Calculated properties

LDA (VWN) run on TiNb3W2Al2 in No. 107 (remark: doubtful: it includes the strain energy of another functional's geometry) finished: ΔE_mix vs. P4/mmm Ti2WAl and P4/mmm Nb2WAl = -20.54 meV atom⁻¹